Relaxed structures from a DFT study of interstitial H near the interface of HfO2 on GaAs(110)

They can include metastable forms and reference structures, such as a clean host or a free molecule. Learned potentials proposed many of the starting structures, and made any amorphous part.

A periodic cell (As96Ga96H9Hf78O156, charge -1), relaxed in HSE06:
435
Lattice="11.3358 12.0234 0 -11.3358 12.0234 0 -0.0142 0.5917 27.5038" pbc="T T T"
As -4.278 12.126 -0.002
Ga -3.14 14.299 0.088
Ga 8.196 14.292 0.105
As -10.111 12.104 0.311
As 1.277 12.112 0.302
As -4.461 16.409 0.282
As 6.925 16.415 0.283
Ga 8.659 10.352 0.443
Ga 2.847 14.055 0.429
As 1.342 16.048 0.435
As 1.198 3.949 0.479
Ga -2.615 10.357 0.456
Ga -8.553 14.057 0.465
Ga -2.777 6.179 0.606
As -3.986 8.312 0.649
As 7.277 8.288 0.605
Ga -8.695 10.136 0.574
Ga 2.687 10.124 0.555
Ga -2.84 18.177 0.6
As 1.328 8.064 0.739
As 1.272 20.087 0.711
Ga 2.625 18.048 0.792
Ga 2.496 5.921 0.919
As -1.575 2.137 2.225
Ga -5.493 12.2 2.191
Ga 5.845 12.198 2.204
As -1.527 14.191 2.179
Ga -0.018 0.203 2.402
As -7.031 10.233 2.366
As 4.307 10.238 2.38
Ga 0.023 12.242 2.387
As -7.048 14.129 2.421
As 4.31 14.142 2.413
Ga -0.034 16.101 2.443
Ga -5.691 16.188 2.416
Ga 5.672 16.201 2.404
Ga -0.087 4.035 2.516
As 4.28 6.175 2.529
Ga -5.629 8.236 2.495
Ga 5.66 8.215 2.492
As -1.372 10.24 2.55
As -1.398 18.155 2.546
As 4.322 18.23 2.495
As -1.415 22.243 2.534
As -1.38 6.132 2.575
Ga -0.068 8.193 2.694
Ga -0.095 20.212 2.694
As -4.259 12.187 4.345
Ga -2.817 14.17 4.294
Ga 8.486 14.158 4.33
As 1.449 4.138 4.432
Ga -8.472 10.233 4.396
Ga 2.865 10.233 4.404
As -9.922 12.222 4.422
As 1.431 12.234 4.422
As 7.06 12.173 4.364
Ga -8.43 14.17 4.448
Ga 2.919 14.183 4.435
As -4.262 16.157 4.418
As 1.459 16.175 4.398
As 7.074 16.169 4.426
Ga -2.867 6.153 4.505
Ga 2.844 6.173 4.518
As -4.233 8.195 4.497
As 7.087 8.174 4.48
Ga -2.836 10.217 4.499
Ga 8.479 10.2 4.5
Ga -2.87 18.163 4.495
Ga 2.856 18.206 4.477
As 1.462 20.227 4.546
As 1.465 8.203 4.566
As -1.418 2.172 6.35
As -1.409 14.2 6.333
Ga 0.02 4.165 6.416
As -7.087 10.205 6.426
As 4.244 10.197 6.436
Ga -5.646 12.19 6.369
Ga 0.023 12.209 6.449
Ga 5.675 12.185 6.381
Ga -5.655 16.18 6.447
Ga 0.029 16.193 6.391
Ga 5.678 16.19 6.448
Ga 0.012 0.178 6.453
As -1.403 6.175 6.47
As 4.275 6.17 6.505
Ga -5.666 8.202 6.475
Ga 0.013 8.188 6.536
Ga 5.666 8.193 6.472
As -1.391 10.198 6.487
As -7.069 14.181 6.477
As 4.268 14.188 6.473
As -1.403 18.197 6.457
As 4.275 18.205 6.481
Ga 0.014 20.209 6.524
As -1.399 22.213 6.481
As 1.456 4.183 8.397
Ga -8.501 10.21 8.446
As -4.222 12.183 8.365
As 7.11 12.181 8.367
Ga -2.818 14.202 8.352
Ga 8.51 14.201 8.364
As 1.457 16.21 8.381
Ga -2.828 6.185 8.465
Ga 2.865 6.185 8.512
As -4.241 8.204 8.472
As 1.443 8.179 8.52
As 7.093 8.2 8.467
Ga -2.79 10.188 8.501
Ga 2.831 10.206 8.452
Ga 8.542 10.184 8.499
As -9.933 12.2 8.491
As 1.407 12.202 8.491
Ga -8.493 14.182 8.477
Ga 2.843 14.186 8.472
As -4.246 16.198 8.453
As 7.087 16.201 8.455
Ga -2.827 18.206 8.457
Ga 2.868 18.212 8.495
As 1.445 20.205 8.509
As -1.361 2.206 10.34
Ga -5.659 12.19 10.344
Ga 5.673 12.189 10.344
As -1.357 14.23 10.331
Ga 0.062 4.2 10.38
Ga -5.706 16.199 10.446
Ga 0.066 16.225 10.369
Ga 5.629 16.201 10.447
As -1.406 6.175 10.459
As 4.263 6.209 10.531
Ga 0.053 8.143 10.54
Ga -5.685 8.237 10.457
Ga 5.649 8.235 10.454
As -7.136 10.221 10.47
As -1.339 10.162 10.511
As 4.198 10.219 10.473
Ga 0.023 12.209 10.548
As -7.097 14.178 10.488
As 4.238 14.179 10.484
As -1.404 18.199 10.45
As 4.263 18.235 10.521
Ga 0.056 20.168 10.53
As -1.34 22.185 10.508
Ga 0.022 24.232 10.549
As -4.047 12.189 12.202
As 7.287 12.188 12.198
Ga -2.836 14.309 12.25
As 1.526 4.173 12.341
Ga 8.495 14.308 12.256
As 1.526 16.199 12.334
Ga -2.951 6.216 12.365
As -4.308 16.221 12.444
As 7.025 16.221 12.447
Ga -2.949 18.24 12.358
As -4.309 8.235 12.459
As 7.027 8.234 12.454
Ga -2.76 10.124 12.503
Ga 8.574 10.123 12.499
Ga -8.594 10.214 12.5
Ga 2.739 10.214 12.501
As 1.456 8.118 12.577
As -9.972 12.235 12.647
As 1.362 12.235 12.648
Ga -8.425 14.155 12.59
Ga 2.909 14.156 12.584
As 1.458 20.142 12.568
Ga 2.974 6.147 12.658
Ga 2.976 18.171 12.65
Ga -5.642 12.109 13.937
Ga 5.692 12.106 13.931
As -1.321 2.347 14.204
Ga -0.006 4.506 14.162
As -1.319 14.374 14.2
Ga -0.004 16.531 14.158
As -1.664 6.249 14.413
Ga -0.152 8.203 14.43
As -7.166 10.243 14.409
As 4.169 10.241 14.407
As -1.664 18.273 14.405
Ga -0.151 20.223 14.419
Ga -5.69 8.249 14.512
Ga 5.647 8.249 14.508
Ga -5.641 16.194 14.539
Ga 5.694 16.19 14.542
Ga -0.211 12.246 14.643
Ga 11.127 12.241 14.637
As -6.981 14.089 14.563
As 4.354 14.087 14.556
As -1.536 10.204 14.681
As -1.535 22.225 14.676
As 4.292 6.191 14.755
As 4.292 18.213 14.752
H -2.367 14.439 15.29
H 8.971 14.426 15.3
O 1.155 5.067 15.443
O 1.154 17.085 15.445
O -4.845 11.704 15.605
O 6.5 11.704 15.591
H -4.731 8.466 15.729
H 6.613 8.462 15.721
O -4.323 16.17 15.97
O 7.018 16.158 15.969
O 0.404 8.034 16.32
O 0.407 20.048 16.306
O 0.085 0.746 16.514
O 0.086 12.777 16.517
Hf -6.961 11.957 16.621
Hf 4.361 11.957 16.612
Hf -3.009 5.622 16.745
Hf -3.011 17.664 16.743
Hf 1.573 6.271 16.836
Hf 1.574 18.293 16.834
O -2.676 7.904 17.217
O -2.677 19.933 17.217
O -2.283 3.818 17.313
Hf -1.103 9.083 17.335
O -2.277 15.863 17.307
Hf -1.093 21.106 17.326
O -4.8 6.312 17.443
Hf -4.102 11.632 17.397
Hf 7.213 11.607 17.389
O -8.578 10.782 17.483
O 2.74 10.792 17.488
O -8.251 13.243 17.467
O -5.475 13.239 17.474
O 5.86 13.229 17.465
O 3.081 13.251 17.46
O -4.807 18.338 17.454
O 3.243 7.502 17.645
Hf -4.409 14.91 17.634
Hf 6.924 14.9 17.639
O 3.25 19.533 17.636
Hf -0.945 2.341 17.664
O 2.895 4.933 17.712
O 5.365 10.525 17.733
O 8.535 13.334 17.739
O -2.8 13.358 17.706
Hf -0.943 14.387 17.663
O 2.901 16.962 17.717
O -5.954 10.535 17.766
O -2.36 10.675 17.818
O 8.967 10.662 17.826
O -6.24 15.828 17.881
O 5.099 15.828 17.859
Hf 4.637 5.956 18.038
Hf 4.645 17.982 18.028
O 0.243 5.566 18.062
Hf -10.032 12.211 18.061
Hf 1.302 12.229 18.066
O 0.252 17.587 18.067
O 1.081 2.476 18.212
O 1.083 14.519 18.208
Hf -8.129 15.063 18.398
Hf 3.217 15.067 18.395
Hf -7.61 9.32 18.48
Hf 3.707 9.32 18.485
O 0.101 22.454 18.625
O -2.612 5.961 18.745
O 0.057 10.45 18.669
O -2.6 18.002 18.736
Hf -3.907 7.581 18.936
Hf -3.911 19.606 18.943
O -0.676 19.992 19.039
O -0.712 7.962 19.056
O -0.51 12.984 19.137
O 10.823 12.966 19.135
O -6.048 7.765 19.238
O 5.279 7.774 19.248
O -4.072 11.806 19.5
O 7.222 11.78 19.494
Hf -2 11.725 19.606
Hf 9.296 11.744 19.595
O -0.917 3.468 19.675
Hf -0.782 5.959 19.653
O -4.18 15.261 19.665
O 7.159 15.268 19.67
O -0.919 15.499 19.672
Hf -0.777 17.994 19.653
O 2.152 9.121 19.851
O -3.661 9.29 19.876
O 7.696 9.27 19.927
O 2.182 21.125 19.863
O -9.392 12.711 19.99
O 1.957 12.751 19.98
O 4.371 14.203 20.041
O -6.458 17.282 20.009
O 4.919 17.273 19.998
O 2.247 3.758 20.057
O -6.99 14.187 20.053
O 2.265 15.789 20.061
O 4.262 10.329 20.216
O -7.099 10.374 20.223
Hf 0.719 2.414 20.444
Hf 0.165 9.18 20.367
Hf 0.723 14.461 20.443
Hf 0.19 21.219 20.351
Hf -5.038 10.501 20.675
Hf 6.302 10.48 20.711
O -4.073 6.836 20.838
O -4.108 18.802 20.802
Hf -2.555 3.413 20.936
Hf -2.559 15.432 20.935
O 0.683 6.397 21.037
O -2.393 13.292 20.987
O 8.923 13.3 20.967
Hf -5.811 15.511 20.979
Hf 5.541 15.504 20.999
O 0.695 18.406 21.044
O -1.189 22.656 21.042
O -1.216 10.606 21.08
O -1.915 5.298 21.241
O -1.93 17.325 21.221
Hf 5.252 6.848 21.275
Hf -7.834 12.638 21.253
Hf 3.503 12.68 21.259
Hf 5.274 18.842 21.271
O 3.284 7.098 21.484
O 3.306 19.108 21.457
Hf 2.267 5.174 21.568
O -5.899 12.134 21.627
Hf 2.285 17.191 21.575
O -1.22 20.094 21.63
O -1.293 8.043 21.691
Hf -8.195 9.18 21.749
O 5.41 12.089 21.66
Hf 3.12 9.218 21.759
O -6.029 8.84 21.895
O 5.295 8.842 21.966
O 0.136 1.289 22.087
O 0.892 3.69 22.11
O 0.153 13.337 22.085
O 0.892 15.743 22.114
O -4.131 16.355 22.097
O 7.225 16.371 22.125
O 1.122 8.937 22.198
O 1.16 20.966 22.22
O 7.592 10.93 22.343
O -7.239 16.307 22.253
O 4.124 16.318 22.272
O -3.803 10.857 22.366
O 2.983 11.141 22.488
Hf -3.134 6.283 22.593
O -8.256 11.077 22.573
O -8.452 13.897 22.596
O 2.88 13.958 22.58
Hf -3.165 18.293 22.579
O 5.919 14.345 22.728
O -5.425 14.366 22.749
Hf -2.117 21.61 22.685
Hf -2.116 9.584 22.758
O -2.03 2.988 22.858
Hf -1.672 12.949 22.895
Hf 9.634 12.915 22.869
O -2.039 15.037 22.867
Hf 0.213 19.284 23.039
Hf 0.233 7.268 23.066
O -3.577 20.312 23.142
O -5.449 6.526 23.191
O -5.447 18.533 23.191
O 1.754 5.858 23.38
O -3.572 8.281 23.366
Hf -5.082 12.289 23.427
O 1.793 17.934 23.384
Hf 6.237 12.258 23.458
O -1.331 6.087 23.643
O -1.338 18.108 23.596
Hf 0.931 2.41 23.742
Hf 0.953 14.448 23.746
O -1.298 11.163 23.802
O -1.295 23.168 23.784
Hf -5.518 8.663 23.928
O -7.797 8.839 23.948
O 3.379 9.089 23.884
Hf 5.852 8.599 23.998
Hf 4.219 15.041 23.988
Hf -7.125 15.108 23.983
Hf -3.774 15.236 24.006
Hf 7.596 15.21 24.02
O -3.435 13.182 24.059
O 7.896 13.172 24.07
O -1.017 8.625 24.177
O -1.093 20.63 24.151
O -5.801 10.617 24.319
O 5.594 10.558 24.337
O -3.497 17.315 24.438
O -3.517 5.329 24.482
Hf 3.334 11.266 24.532
O 4.53 12.913 24.451
O -6.745 13 24.514
O -0.638 1.441 24.609
Hf -7.918 11.405 24.566
O 1.721 12.451 24.64
O -0.611 13.488 24.617
O -9.634 12.429 24.667
O 3.962 5.064 24.775
O 4.007 17.06 24.81
O 2.405 3.191 24.852
O 0.152 4.213 24.899
O 2.418 15.249 24.852
O 0.18 16.268 24.888
O 5.92 15.558 25.027
O -5.436 15.68 25.017
O 1.006 7.328 25.133
Hf 5.815 17.709 25.193
Hf -5.551 17.81 25.204
O 0.876 19.313 25.154
H -4.355 19.478 25.225
Hf 2.001 5.219 25.307
Hf -1.537 17.118 25.346
Hf 2.026 17.281 25.287
O 0.938 21.892 25.338
Hf -1.528 5.106 25.392
O 4.774 7.648 25.412
O 1.047 9.932 25.381
Hf -0.003 11.667 25.4
Hf -0.05 23.69 25.388
O -5.645 7.624 25.567
Hf 2.822 8.392 25.709
Hf 2.536 20.571 25.659
O -2.531 3.382 25.798
O -2.534 15.407 25.799
Hf -0.454 8.605 26.069
Hf -0.622 20.591 26.053
O -7.94 10.323 26.311
O 3.482 10.261 26.349
O 3.096 18.807 26.419
O 2.945 6.553 26.594
O -1.531 6.812 26.566
O -1.291 10.42 26.6
O -1.594 18.792 26.56
O -1.358 22.441 26.582
H 3.903 14.629 26.785
H -7.5 14.663 26.818
H 6.344 8.821 26.919
H -4.902 8.849 26.959
As 7.013 12.727 27.498
